Simulation summary

We ran r²SCAN+rVV10//rev-vdW-DF2 on Al(CH3)3 on Al-terminated θ-CuAl2(001) with 8.2 preadsorbed Cl atoms per nm² (1.46 nm² surface supercell) (remark: a rough estimate, and no saddle; the path's top lies elsewhere) and found that its energy to press the molecule through the layer, relative to the gas is 0.15 eV. When Al(CH3CH(CH2)CH3)3 adsorbed on Al/Ni-terminated NiAl(110) precovered with 3.0 (Cp) per nm² (1.64 nm² surface supercell) is calculated with optB88-vdW//rev-vdW-DF2 (remark: a rough estimate, and no saddle; the path's top lies elsewhere), the energy to press the molecule through the layer, relative to the gas is 0.48 eV. When SiH4(ads) on TiSi2(111) (C54 phase, Si-terminated, precovered with CH3CH(CH3)O at 4.4 × 10¹⁴ cm⁻²) (1.36 nm² surface supercell) is calculated with r²SCAN+rVV10//rev-vdW-DF2 (remark: the search may have missed a lower arrangement of the layer; a rough estimate, and no saddle), the energy to press the molecule through the layer, relative to the gas is 0.34 eV.